| compound | symmetry | system | functional | remark | result |
|---|---|---|---|---|---|
| α-cristobalite SiO2(101) with 4.9 single silanols per nm² | - | C atom (in C6H18SbSi2Sn; bonded to 3 H and Si; one of 6 alike) of the adsorbed product of the step O-SnCl* + Sb(SiMe3)3 → O-Sn(Sb(SiMe3)2)* + SiMe3Cl (earlier: SnCl2 binds at O-H and loses Cl as HCl), coverage 0.61 per nm² | r²SCAN on r²SCAN+rVV10 geometries | the product may have lower forms; less sure, as electrons probably drifted into a level that the hole pulls down | Bader charge of C (with the core hole, counting its charge) -1.40 e; adsorbate's gain of Bader electrons with the core hole (which overstates the charge transfer) 0.09 |
| β-Ga2O3 | C2/m | S on O's site, threefold (two octahedral Ga neighbors) O site, charge +2, S relaxed off the site, no free-carrier scattering, 1e20 defects/cm³, axes b < c < a | r²SCAN + T-matrix and Boltzmann transport | this method missed its lab check on dopants that give free carriers; the defect's scattering is probably a little low | lattice thermal conductivity at 300 K (along a) 11.9 W/(m K); lattice thermal conductivity at 300 K (along b) 17.1 W/(m K); lattice thermal conductivity at 300 K (perpendicular to a and b) 15.1 W/(m K) |
| sphalerite-type GaN with Mg and Ta occupying 16.7% and 8.33% of the cation sublattice, respectively | - | fully relaxed Ga36Mg8Ta4N48 supercell, one special quasi-random structure | DFT (r2SCAN) | not checked against measurements | lattice constant a 4.565 Å |
| interstitial H in amorphous In-Zn oxide (In:Zn = 1:2) | - | 156-atom sample no. 3, Fermi level at the conduction band minimum, against ½H2 | HSE06 (relaxed in HSE06) | a learned potential made the glass; the activation energy is too high, to judge by measurements | lowest formation energy plus long-range migration barrier (charge +1) -0.08 eV |
| hexagonal Os | P63/mmc | freestanding 1.08-nm-thick (0001)-oriented thin film, thickness: 5 atomic layers, adsorbate: O (ordered, top side only), coverage: 7.7 atoms/nm² | DFT (r2SCAN) | - | height of O above the film's highest atom 1.21 Å; shortest distance from adsorbed O to Os 2.02 Å |
| H-terminated Si(110) (one H per top-layer Si atom) | - | O atom (in HO4Ru; bonded to Ru, and to Si of the surface; O-Ru 1.99 Å, O-surface Si 1.63 Å) of reacted RuO4 (split into HO3Ru (with H from the slab, on Si) and O (on Si)), surface concentration Γ = 0.80 nm⁻² | r²SCAN on r²SCAN+rVV10 geometries | other products may be lower | Bader charge of O (ground state) -1.28 e; Bader charge of O (with the core hole, counting its charge) -0.80 e; adsorbate's gain of Bader electrons with the core hole (which overstates the charge transfer) 0.63 |
| CH3OH* dissociation to CH2OH* + H* on O/Ru(0001) with 5.9 O atoms/nm² | - | 1.02 nm² of surface per periodic cell | harmonic transition-state theory on rev-vdW-DF2 | this method missed its lab check on clean surfaces' barriers; the barrier may be too high, as the path starts above the reactants' lowest state | log10 of the forward rate constant in s⁻¹ (200 °C) 2.8; log10 of the forward rate constant in s⁻¹ (300 °C) 4.5; log10 of the forward rate constant in s⁻¹ (400 °C) 5.6; log10 of the backward rate constant in s⁻¹ (300 °C, per site at unit coverages) 8.4 |
| fluorinated monoclinic HfO2(-111), with 18.3 F per nm² | - | C atom (in CH3Al; bonded to 3 H and Al) of reacted AlHMe2 (split into CH3Al (on F) and CH4 (with no bond to the surface)), coverage 0.76 per nm² | r²SCAN ΔSCF on r²SCAN+rVV10 geometries | not checked against measurements; the surface is metastable, as it has a lower form; other products may be lower | core-level C 1s binding-energy shift (relative to C bonded to 3 H and Al in gaseous AlHMe2) 1.11 eV; initial-state part of the C 1s shift (relative to C bonded to 3 H and Al in gaseous AlHMe2) 1.82 eV; final-state (screening) part of the C 1s shift (relative to C bonded to 3 H and Al in gaseous AlHMe2) -0.71 eV |
| antipolar orthorhombic (Pbca) HfO2 with N on 3.12% of the anion sites and compensating vacancies on 1.56% of the O sites | - | clamped to the polar phase's (001) plane at -2% biaxial strain, in its own lowest orientation, Hf32O61N2 cell | DFT (r2SCAN) | not checked against measurements | energy relative to the polar Pca21 film -45.2 meV per formula unit |
| single gold adatom at the B-type step edge, with its triangular microfacet, on magnesium (0001) | - | - | transition-state theory on RPBE with r²SCAN+rVV10's prefactor | the same calculation in r2SCAN+rVV10 missed its lab check on barriers; the adatom is metastable, as it's lower once it enters or rearranges the surface; the prefactor is assumed, and may be tenfold off; only a scale, as the barrier is under 3 kT | rate per path of descending the step by exchange (25 °C) 1.7e+11 s⁻¹; rate per path of descending the step by exchange (100 °C) 2.7e+11 s⁻¹; rate per path of descending the step by exchange (250 °C) 4.3e+11 s⁻¹; rate per path of descending the step by exchange (400 °C) 5.7e+11 s⁻¹ |
| AlF3/α-AlF3(01-12) with one AlF3 unit added | - | ligand transfer F* + Zn(acac)2 → acac* + ZnF(acac), which hands acac to the added Al atom (originally bonded to 5 F), simulation cell with a 1.92 nm² cross-section parallel to the surface | rev-vdW-DF2//r²SCAN+rVV10 | not checked against measurements | energy of the most strongly bound state found (relative to the separated reactants) -2.35 eV |
| amorphous InGaZnO_x (In/Ga/Zn molar ratio 3/2/1) | - | O atom (bonded to 2 In and 2 Zn at 1.98 to 2.15 Å), quenched, defect-free, sample ID 5 | HSE06 on r²SCAN geometries | such values missed their lab check; a learned potential made the glass | quadrupole coupling C_Q of ¹⁷O -1.88 MHz |
| cubic InAs | F-43m | sheared along [100] on (001), cell otherwise free to relax | DFT-PBEsol | the same calculation in r2SCAN missed its lab check | ideal shear strength (first peak of the true stress) 7.17 GPa |
| Mn diffusion along the coincidence interface of Ru(0001) with β-Si3N4(0001) | - | 25:3 lattice match, 30° rotation, strains of 2.6% and 2.6% in Si3N4 | RPBE | the same calculation in r2SCAN missed its lab check; an idealized interface | segregation energy from its most stable site in bulk Ru (negative if bound) -0.55 eV |
| amorphous gallium zinc oxide with an atomic Ga:Zn ratio of 2:1 | - | O atom (bonded to 2 Ga and 1 Zn; 2.83 Å from the defect) at interstitial H (charge -1; as H on metal; nearest metals Ga at 1.6 Å, Ga at 2.7 Å, Zn at 2.8 Å, Zn at 3.0 Å and Ga at 3.0 Å) | DFT (r2SCAN) | such values missed their lab check; a learned potential made the glass; usually not the lowest form at this charge; includes a lasting rearrangement of the glass | quadrupole coupling C_Q of ¹⁷O 3.60 MHz; field-gradient asymmetry η 0.55 |
| beta-Si3N4 | P63/m | interstitial Ta, net spin 2 μB at charge +1 and 1 μB at charge 0 | DD-r²SCAN | - | transition level above valence band (+1/0) 4.41 eV; transition level below conduction band (+1/0) 2.54 eV |
| substitutional Cl at the O site in a-InGaZnO with In:Ga:Zn = 1:1:2 | - | on the O site with neighbors Zn (1.93 Å), Zn (2.01 Å), In (2.08 Å) and Zn (2.11 Å) in the pristine host | hybrid DFT (HSE06) | a learned potential made the glass; not checked against measurements; one site in one model; includes a lasting rearrangement of the glass | reaction energy of filling the O vacancy (negative if favourable) (from ½Cl2, charge 0 when empty and +1 when filled, Fermi level at the conduction band minimum) -1.51 eV |
| SiH2I2(ads) → SiH2I(ads) + I(ads) on NbSi2(10-12) (Si termination, Cl precoverage 9.1 nm⁻²) | - | 1.53 nm² of surface per periodic cell | RPBE//rev-vdW-DF2 | the layer has a lower arrangement that the search missed; the surface itself rearranges; counts from the reactant's rearranged layer; the top may be too high, as its layer is in a higher form than the reactant's; the search may have missed a lower arrangement of the layer; may include a further rebuilding of the surface; it binds differently on the clean surface | energy of the transition state less that on the clean surface, both relative to the gas 4.61 eV |
| the aqueous reaction H2O2 + Si(OSiH3)4 → Si(OOH)(OSiH3)3 + SiH3(OH) | - | undissociated molecules at 1 mol/L in pure water, no explicit solvent | ωB97M-V/SMD//B3LYP-D4 | checked against only a few measurements | Gibbs energy of reaction at 25 °C 32.2 kJ/mol; electronic energy of reaction 31.1 kJ/mol |
| amorphous InGaZnO_x (In/Ga/Zn molar ratio 3/1/1) | - | O atom (bonded to 2 In and 2 Zn; to 2 In and 3 Zn without the defect; 3.54 Å from the defect) at interstitial H (charge +1; as a hydroxyl; nearest metals In at 2.4 Å, Zn at 2.5 Å, Zn at 2.6 Å, In at 2.6 Å and In at 2.6 Å) | HSE06 on r²SCAN geometries | such values missed their lab check; a learned potential made the glass | quadrupole coupling C_Q of ¹⁷O 1.73 MHz |
| gaseous PH(NH2) | - | name: amidohydridophosphorus | binary-encounter-Bethe (BEB) theory on G0W0 levels//ωB97X-D3(BJ) | not checked against measurements; a structure keeps a stray imaginary mode | total electron-impact ionization cross section at 8 eV 0.0686 Å²; total electron-impact ionization cross section at 10 eV 0.375 Å²; total electron-impact ionization cross section at 12 eV 0.859 Å²; total electron-impact ionization cross section at 15 eV 1.88 Å²; total electron-impact ionization cross section at 20 eV 3.44 Å²; total electron-impact ionization cross section at 30 eV 5.59 Å² |
| gaseous GaBr3(C2H4) | - | name: tribromo(ethylene)gallium | G0W0@ωB97X-D3(BJ)//ωB97X-D3(BJ) | not checked against measurements | binding energy of occupied level 2 (counted from the highest, with levels of like energy grouped) 10.7 eV; binding energy of occupied level 3 (counted from the highest, with levels of like energy grouped) 10.8 eV; binding energy of occupied level 4 (counted from the highest, with levels of like energy grouped) 12.3 eV; binding energy of occupied level 5 (counted from the highest, with levels of like energy grouped) 12.6 eV; binding energy of occupied level 6 (counted from the highest, with levels of like energy grouped) 14.5 eV; binding energy of occupied level 7 (counted from the highest, with levels of like energy grouped) 15.4 eV |
| SiCl4 adsorbed on Ni-terminated δ-Ni2Si(100) (axes b < a < c) precovered with 15.3 Si per nm² | - | 1.05 nm² cell | rev-vdW-DF2 | this method missed its lab check on clean surfaces | adsorption energy (negative if bound) -0.47 eV |
| alpha-Al2O3 | - | Au_Al, charge -1, spin 1/2, about C1 symmetry, nucleus: O with 3 Al at 1.80 to 1.94 Å and 1 Au at 2.05 Å, 2.05 Å from the atom with the most spin | hybrid DFT (HSE06) | - | isotropic ¹⁷O hyperfine coupling a -48.0 MHz; axial ¹⁷O hyperfine coupling b (A∥ = a + 2b) -20.8 MHz; net spin on the atom (in its Voronoi cell) 0.114 electrons; net s spin on the atom (in its PAW sphere) 0.006 electrons; net p spin on the atom (in its PAW sphere) 0.098 electrons |
| orthorhombic RhSi | Pnma | Ni_Rh | optB86b-vdW on r²SCAN geometries | not checked against measurements | solution energy (against bulk Ni and bulk Rh) 0.66 eV |
| thermal ALD of CoSi2 on the Co/Si termination of CoSi2(110) with CoCp(CO)2 in the first half-cycle and SiH2Cl2 in the second | - | doses: 10 Pa for 2 s then 100 Pa for 10 s, with 5 s purges | a mean-field microkinetic model on optB88-vdW//rev-vdW-DF2 (worse than guessing on published processes) | this model missed its lab check; the precursor already loosens a ligand as it lands; the model has no sink for the precursor's carbon, so any that stays limits growth; some by-products' volatility is assumed; saturation is unsure, as dense layers rebuild the surface; no growth of CoSi2, with solid C favoured; that may be false, as this functional puts deposition too far uphill; not yet steady | net Co growth per cycle (300 °C) 0.018 atoms/nm²; net Si growth per cycle (300 °C) 0.035 atoms/nm² |
| amorphous In-Ga oxide (In:Ga = 3:1) | - | In atom (bonded to 5 O; to 6 O without the defect; 3.42 Å from the defect) at an O vacancy (charge +2; the missing O was bonded to 2 In and 1 Ga; nearest metals In at 2.3 Å, Ga at 2.3 Å, In at 2.4 Å, Ga at 3.2 Å and In at 3.4 Å) | DFT (r2SCAN) | such values missed their lab check, which had only other elements; a learned potential made the glass; includes a lasting rearrangement of the glass | quadrupole coupling C_Q of ¹¹⁵In -252 MHz; field-gradient asymmetry η 0.38 |
| [Ta(C3H4O3)(OH)4]⁻(aq) | - | distorted octahedral, singlet, ligand bound by 1 alcohol O and 1 carboxyl O; ligand, in any protonation state: L-lactate | B3LYP-D4/C-PCM with no outer waters | - | highest harmonic wavenumber 3832 cm-1 |
| hexagonal GaN | P63mc | Ca_Ga at a c-type screw threading dislocation, Burgers vector b = [0001], ξ ∥ [0001], most stable core structure found, defect spacing of 10.4 Å along the dislocation line | DFT (r2SCAN) | not checked against measurements | transition level above the bulk valence band (+1/0, at the core) 1.11 eV; transition level above the bulk valence band (0/-1, at the core) 1.33 eV; transition level above the bulk valence band (0/-1, in the bulk) 0.14 eV |
| HfB2 | P6/mmm | Ni migration by the vacancy mechanism, on Hf's site, paired with a vacancy of Hf | optB86b-vdW on r²SCAN geometries | not checked against measurements; may not be converged with the cell's size | solute-vacancy binding energy (positive if they attract) -0.26 eV |
| unsupported 8-cation-layer (011) slab cleaved from ferroelectric o-ZrO2 (Pca21) | - | polarization along c, NH substituted for O on both surfaces, 1 per surface per 38 Å² cell | HSE06 on r²SCAN+rVV10 geometries | not checked against measurements; includes the effect of the field from its faces' net charge; the bare film is only metastable; it may have no barrier to the lower form; only metastable | energy change from the bare film (per O replaced by NH, taking up NH3 and giving off H2O, negative if favorable) 1.051 eV |
| Nb_1 on Cu(100) | - | - | r²SCAN+rVV10 | - | energy change on exchange with a surface atom -1.002 eV |